{"formula": "Ti6Nb2Pd3Pt", "sg": "I4mm", "xc": "PBEsol", "density of states within about 0.4 eV of the Fermi level [states/eV per atom]": 1.189, "highest zone-centre vibration of the computed cell [cm⁻¹]": 275.6}
{"formula": "tetragonal Zn5CuIr2", "sg": "I4/mmm", "xc": "HSE06", "volume [Å³ per atom]": 13.6}
{"formula": "HfPtO4", "sg": "I41md", "xc": "vdW-DF-C09", "remark": "doubtful: it includes the strain energy of another functional's geometry", "formation energy [eV per atom]": -2.25}
{"formula": "tetragonal BiRh2Nb2Sb", "sg": "P-4m2", "xc": "PBEsol+SOC", "magnetic moment [μB per atom]": 0.00}
{"formula": "rhombohedral AuYSe2", "sg": "R-3m", "xc": "evGW0@r2SCAN", "computed band gap [eV]": 2.80}
{"formula": "VRuCoSi3", "sg": "R3m", "case": "+2% biaxial strain in the (0001) plane", "xc": "WC", "computed band gap [eV]": 0.00}
{"formula": "tetragonal RhZr2Mg", "sg": "P4mm", "case": "at 6 GPa", "xc": "PBEsol", "volume [Å³ per atom]": 18.1}
{"formula": "AlInGa4P4Sb2", "sg": "P1", "xc": "PBEsol", "remark": "doubtful: it relaxed to a cell whose proportions differ from the given one's by over 8%", "mean electronic relative permittivity": 12.57, "long-wavelength refractive index (mean over directions)": 3.545}